Ag<sub>2</sub>Hg<sub>4</sub>B<sub>2</sub>Se<sub>3</sub>S<sub>5</sub> (P1, No. 1) by B3PW91 (remark: doubtful: it includes the strain energy of another functional's geometry) → mixing enthalpy with respect to Pmn21 AgHg<sub>2</sub>BS<sub>4</sub> and Pmn21 AgHg<sub>2</sub>BSe<sub>4</sub> -5.141 meV atom⁻¹